- dangling bond of Si3≡Si• type near the Si(001)/HfSiO₄ interface, 0.5 Å into the Si from interface 2, the lower (001) face of Si against HfSiO4, total charge 0, reaction: Si• + HF → Si-F + H: HISS (remark: one path at one site in one model; the released atom ends up bonded, not free; not checked against measurements) Ea (forward) 1.65 eV, reverse reaction barrier 1.83 eV, ΔE_rxn -0.19 eV